Simulation summary

Within DFT-HSE06, Sn on Si's site next to interstitial H in α-quartz SiO2 (P3221) (in its lowest form at each charge) (remark: depends on the cell's size; not checked against measurements) is found to have a pressure coefficient of the transition level's height above the valence band (0/-1) of 87 meV/GPa and a pressure coefficient of the transition level's depth below the conduction band (0/-1) of 18 meV/GPa.